Computed values

When NbS₂Se₂Sn in P2/m, monoclinic is calculated with LAK (remark: doubtful: it includes the strain energy of another functional's geometry), the mixing enthalpy with respect to P2/m NbSnS₄ and P2/m NbSnSe₄ is -2.994 meV/atom.